DFT results

| compound | space group | case | method | remark | result |
|---|---|---|---|---|---|
| AgCa | #63 | r²SCAN meta-GGA geometry, axes labelled b, c, a from longest to shortest | r2SCAN + spin-orbit coupling + Boltzmann transport with a constant mean free path | the same calculation in r2SCAN missed its lab check; a component's sign depends on the scattering that is assumed | ordinary weak-field Hall coefficient at 295 K (negative if electron-like) (field along a) 0.311 ×10⁻¹⁰ m³/C; ordinary weak-field Hall coefficient at 295 K (negative if electron-like) (field along b) -0.232 ×10⁻¹⁰ m³/C; ordinary weak-field Hall coefficient at 295 K (negative if electron-like) (field along c) -1.52 ×10⁻¹⁰ m³/C; ordinary weak-field Hall coefficient at 295 K (negative if electron-like) (averaged over directions) -0.479 ×10⁻¹⁰ m³/C |
| a-InGaZnO (In:Ga:Zn = 1:1:2) | - | Zn atom (bonded to 4 O; 3.78 Å from the defect) at an O vacancy holding one H (charge -1; as H on metal; the missing O was bonded to 1 In, 1 Ga and 2 Zn; nearest metals In at 1.7 Å, In at 2.1 Å, Zn at 2.2 Å, Ga at 2.7 Å and Zn at 3.2 Å) | LAK on r2SCAN geometries | such values missed their lab check; a learned potential made the glass; metals trap two of the electrons, and in HSE06 such forms are almost never as stable as charge +1; includes a lasting rearrangement of the glass | quadrupole coupling C_Q of ⁶⁷Zn -24.5 MHz |
| Sn-site B in free-standing 1T-SnS2 single layer | - | - | r2SCAN+rVV10 | one charge is never the lowest in HSE06 (negative U); such values missed their lab check | transition level above valence band (+1/0) 1.37 eV; transition level below conduction band (+1/0) 0.58 eV; transition level relative to the vacuum level (+1/0) -5.74 eV; transition level above valence band (0/-1) 1.17 eV; transition level below conduction band (0/-1) 0.78 eV; transition level relative to the vacuum level (0/-1) -5.94 eV |
| α-aluminum oxide | - | carbon substituting for aluminum complexed with an oxygen interstitial, charge -1, C1 symmetry, local vibrational mode: the 3rd highest of 3 | RPBE at r2SCAN's lattice | its lab check passed, but had no case like this | harmonic wavenumber 916 cm-1 |
| In2O3 (amorphous) | - | O atom (of a hydroxyl; neighbours In at 2.17 Å (which has 5 O), In at 2.19 Å (5 O), In at 2.61 Å (6 O); H at 0.971 Å; 0.97 Å from the defect) at an O vacancy holding two H (charge +2; as one H on metal and a hydroxyl; the missing O was bonded to 4 In; nearest metals In at 1.9 Å, In at 2.2 Å, In at 2.3 Å, In at 2.5 Å and In at 3.7 Å) | LAK ΔSCF on r2SCAN geometries | a learned potential made the glass; without the cell's charged background, about 0.2 eV higher per unit of positive charge | core-level O 1s binding-energy shift (relative to its element's mean in the defect-free film) 2.52 eV |
| amorphous SiO2 bearing 4.1 OH groups per square nanometer | - | C atom (in a molecule with no bond to the surface; bonded to 3 H and C; one of 2 alike) of intact adsorbed acetone, adsorbed at a surface density of 0.69 × 10¹⁴ per cm² | r2SCAN+rVV10 | one small patch, and a learned potential made the glass; the surface is metastable, as it has a lower form; at best metastable, as a reacted form is lower | bond length C-H 1.09 Å; bond length C-C 1.49 Å; height above the adsorbate-free surface's top heavy atom -0.4 Å |
| reaction AlH(Cp)* → AlH* + (Cp)* on Al-terminated θ-CuAl2(001) | - | - | harmonic transition-state theory on RPBE//rev-vdW-DF2 | - | log10 of the forward rate constant in s⁻¹ (200 °C) 6.7; log10 of the forward rate constant in s⁻¹ (300 °C) 7.6; log10 of the forward rate constant in s⁻¹ (400 °C) 8.3; log10 of the backward rate constant in s⁻¹ (300 °C, per site at unit coverages) 8.8 |
| Al(C2H5)2Cl(ads) → Al(C2H5)2(ads) + Cl(ads) on IrAl(110) with mixed Al/Ir termination | - | - | optB88-vdW//rev-vdW-DF2 | this method puts whole depositions too far uphill | reaction energy (each species adsorbed separately) 0.29 eV |
| RuCp2 adsorbed on chlorinated monoclinic HfO2(-111), with 2.3 terminal Cl and 6.9 bridging Cl per nm² | - | molecular adsorption, coverage 0.76 nm⁻² | RPA+rSE@PBEsol//r2SCAN+rVV10 | not checked against measurements | adsorption energy (negative if bound) -0.48 eV |
| As-site-doped InAs (F-43m) with 5.6×10²⁰ Te atoms per cm³ (3.12% of that sublattice) | - | periodic dopant array, charge state q = 0, cell fixed to the undoped r2SCAN+rVV10 lattice, no SOC | LAK on r2SCAN geometries | the same calculation in HSE06 missed its lab check; the sampled k-points may miss some valleys | rise of the absorption edge (undoped host with as many electrons in jellium) 1.282 eV; optical effective mass (undoped host with as many electrons in jellium) 0.251 m_e; unscreened plasma energy (undoped host with as many electrons in jellium) 1.75 eV |
| an extra Cu atom in amorphous In2O3 | - | charge +2, Fermi level at mid-gap, mean over cells' lowest sites | r2SCAN | not checked against measurements; a learned potential made the glass | solution energy (against bulk Cu) -1.12 eV; solution energy (against a free Cu atom) -5.01 eV |
| amorphous In-Ga-Zn oxide (In:Ga:Zn = 2:1:1) | - | O atom (of a hydroxyl; neighbours Zn at 1.92 Å (which has 4 O), In at 2.28 Å (6 O), In at 2.33 Å (5 O); H at 0.991 Å; 0.99 Å from the defect) at interstitial H (charge -1; as a hydroxyl; nearest metals Zn at 2.4 Å, Zn at 2.5 Å, In at 2.6 Å, In at 2.8 Å and In at 3.0 Å) | r2SCAN | such values missed their lab check; a learned potential made the glass; metals trap two of the electrons, and in HSE06 such forms are almost never as stable as charge +1 | quadrupole coupling C_Q of ¹⁷O -4.15 MHz; field-gradient asymmetry η 0.78 |
| Si | Fd-3m | ordered alloy with Bi on 1 of 16 Si sites, neutral Si15Bi cell of symmetry F-43m, in shear on (111) along [11-2], other stresses relaxed | r2SCAN | - | distance between the Si-Bi neighbours that the load stretches most (at 0% shear strain) 2.620 Å; distance between the Si-Bi neighbours that the load stretches most (at 1.4% shear strain) 2.622 Å; distance between the Si-Bi neighbours that the load stretches most (at 3.5% shear strain) 2.626 Å; distance between the Si-Bi neighbours that the load stretches most (at 7% shear strain) 2.630 Å; distance between the Si-Bi neighbours that the load stretches most (at 10.5% shear strain) 2.633 Å; distance between the Si-Bi neighbours that the load stretches most (at 14% shear strain) 2.638 Å |
| electron-impact fragmentation of MoF5(NH2) gas into the anion MoF5⁻ and the cation NH2⁺ | - | - | ωB97M-V//ωB97X-D3(BJ) | not checked against measurements | thermochemical threshold energy at 0 K 9.77 eV |
| gas-phase ion-pair formation e⁻ + Ni(CO)3(SMe2) → Ni(CO)3⁻ + Me2S⁺ + e⁻ | - | - | ωB97M-V//ωB97X-D3(BJ) | not checked against measurements | thermochemical threshold energy at 0 K 8.41 eV |
| 4H-polytype SiC, (000-1) surface with bilayer steps, remaining dangling bonds terminated by H | - | reaction SiCl2(g) + CH3* → CH2(SiHCl2)* (insertion in a surface bond) at a surface Si atom at a step's edge, H bonded to a neighbouring Si, A = 2.62 nm² per cell | ωB97M-V//r2SCAN+rVV10 | not checked against measurements | adsorption energy before reaction (negative if bound) -0.61 eV; reaction energy (from the separated reactants to the product) -1.80 eV |
| hydroxylated wurtzite ZnO(0001) with 5.6 bridging OH per nm², after adsorbing 1.8 HCl per nm² | - | reaction HCl(g) → HCl(surface, split or whole), in-plane supercell area: 1.08 nm2 | RPA@PBEsol//r2SCAN+rVV10 | not checked against measurements; a rebuilt layer, which a real surface needn't reach; the polar slab has an unscreened field | mean reaction energy (from zero up to this coverage) -2.17 eV |
| clean Ru(0001) | - | ordered monolayer of the thiol C12H10S (R-SH → RS* + ½ H2, R = biphenyl-4-yl) | BEEF-vdW on rev-vdW-DF2 geometries | this kind of calculation missed its lab check | packing density with the lowest energy per molecule (out of 3.17, 3.97 and 4.54) 3.97 molecules/nm² |
| interstitial F in amorphous In-Ga-Zn-O with an In:Ga:Zn atomic ratio of 1:2:1 | - | fluoride site at q = -1, F–Ga bond lengths 1.89 and 2.21 Å, Fermi level at the CBM, referenced to ½F2 | HSE06 | a learned potential made the glass; not checked against measurements; one site in one model | formation energy (charge -1) -3.47 eV |
| Rh(EtCp)(chd)/purge/H2/purge sequence for thermal Rh ALD on Rh(111) | - | doses: 10 Pa for 2 s then 100 Pa for 10 s, with 5 s purges, chd: 1,3-cyclohexadiene | a mean-field microkinetic model on RPBE//rev-vdW-DF2 (worse than guessing on published processes) | this model missed its lab check; the model has no sink for the precursor's carbon, so any that stays limits growth; no growth of Rh; that may be false, as this functional puts deposition too far uphill | net Rh growth per cycle (100 °C) 0.00 atoms/nm²; net Rh growth per cycle (200 °C) 0.00 atoms/nm²; net Rh growth per cycle (300 °C) 0.00 atoms/nm²; net Rh growth per cycle (400 °C) 0.00 atoms/nm² |
| BN | F-43m | vacancy of B, in its lowest form at each charge | HSE06 | not checked against measurements | transition level above the valence band top at a hydrostatic volume change of -1.5% (-1/-2) 2.908 eV; transition level above the valence band top at a hydrostatic volume change of +1.5% (-1/-2) 2.839 eV; transition level above the valence band top at -2% biaxial strain in the (001) plane in the most favourable orientation (-1/-2) 2.895 eV; transition level above the valence band top at +2% biaxial strain in the (001) plane in the most favourable orientation (-1/-2) 2.666 eV; transition level above the valence band top at -1% strain under uniaxial stress along [110] in the most favourable orientation (-1/-2) 2.824 eV; transition level above the valence band top at +1% strain under uniaxial stress along [110] in the most favourable orientation (-1/-2) 2.836 eV |
| O vacancy with added H near the amorphous SiO2/amorphous InGaZnO4 interface | - | z = 1.3 Å into amorphous InGaZnO4, with z = 0 at interface 1 | r2SCAN | one site in one model; the passivant doesn't stay bonded at the defect; this method missed its lab check | O-H bond length (charge state +3) 0.980 Å; harmonic O-H stretch wavenumber (charge state +3) 3430 cm-1; anharmonic O-H stretch wavenumber (charge state +3) 3159 cm-1; harmonic O-D stretch wavenumber (charge state +3) 2497 cm-1; anharmonic O-D stretch wavenumber (charge state +3) 2355 cm-1 |
| gallium(III) nitride | - | titanium interstitial defect, net spin moment: 0 μB for charge +4, 1 μB for charge +3 | HISS | an unsure charge correction; such barriers missed their lab check, and real ones can be far lower | Marcus capture barrier (electron capture at charge +4) 2.04 eV; classical capture barrier from the configuration-coordinate curves (hole capture at charge +3) 0.00 eV; Marcus capture barrier (hole capture at charge +3) 0.00 eV |
| MeSO3H adsorbed on bare W(110) | - | coverage 0.88 per nm², intact | r2SCAN+rVV10 | at best metastable, as a reacted form is lower in r2SCAN+rVV10 | shortest bond from adsorbate O to surface W 2.15 Å; largest change in O-H bond length on adsorption 0.066 Å; largest change in S-O bond length on adsorption -0.057 Å |